First-principles data

As4NiPd3Ti3 [Pm, no. 6] by r²SCAN => 3d-projected local density of states at the Fermi level per eV per titanium atom 0.51, 3d-projected local density of states at the Fermi level per eV per nickel atom 0.23, 4d-projected local density of states at the Fermi level per eV per palladium atom 0.077, 4s-projected local density of states at the Fermi level per eV per arsenic atom 0.004, 4p-projected local density of states at the Fermi level per eV per arsenic atom 0.073
Ni2SnZr [Fm-3m, no. 225] by r²SCAN => 3d-projected local density of states at the Fermi level per eV per nickel atom 0.54, 4d-projected local density of states at the Fermi level per eV per zirconium atom 0.57, 5s-projected local density of states at the Fermi level per eV per tin atom 0.015, 5p-projected local density of states at the Fermi level per eV per tin atom 0.22
HfZrGa2 [Amm2] by r²SCAN => 5d-projected local density of states at the Fermi level per eV per hafnium atom 0.81, 4d-projected local density of states at the Fermi level per eV per zirconium atom 0.86, 4s-projected local density of states at the Fermi level per eV per gallium atom 0.004, 4p-projected local density of states at the Fermi level per eV per gallium atom 0.12
Y4CAsS2 [I4/mmm] by r²SCAN => 4d-projected local density of states at the Fermi level per eV per yttrium atom 0.32, 2p-projected local density of states at the Fermi level per eV per carbon atom 0.10, 4s-projected local density of states at the Fermi level per eV per arsenic atom 0.002, 4p-projected local density of states at the Fermi level per eV per arsenic atom 0.098, 3p-projected local density of states at the Fermi level per eV per sulfur atom 0.034